Calculated properties

- amorphous In-Ga-Zn oxide (In:Ga:Zn = 1:4:1), Ga atom (bonded to 5 O; 3.58 Å from the defect) at an O vacancy holding two H (charge 0; as two H on metals; the missing O was bonded to 1 In, 1 Ga and 1 Zn; nearest metals Ga at 1.7 Å, Zn at 2.1 Å, In at 2.3 Å, Ga at 3.3 Å and Ga at 3.7 Å): HSE06 on r2SCAN geometries (remark: such values missed their lab check; a learned potential made the glass) ⁷¹Ga C_Q 15.3 MHz
- a-Ga-Zn-O (cation ratio Ga:Zn = 2:1), Ga atom (bonded to 5 O; 3.67 Å from the defect) at an O vacancy holding one H (charge -1; as H on metal; the missing O was bonded to 3 Ga; nearest metals Ga at 1.5 Å, Ga at 1.7 Å, Ga at 2.1 Å, Zn at 3.6 Å and Ga at 3.6 Å): LAK on r2SCAN geometries (remark: such values missed their lab check; a learned potential made the glass; metals trap two of the electrons) ⁷¹Ga C_Q -19.8 MHz
- a-Ga-Zn-O (cation ratio Ga:Zn = 5:1), Ga atom (bonded to 6 O at 1.89 to 2.12 Å), defect-free quenched configuration #8: r2SCAN with semicore states (remark: such values missed their lab check; a learned potential made the glass; the sign means little, as η is near 1) ⁷¹Ga C_Q -17.0 MHz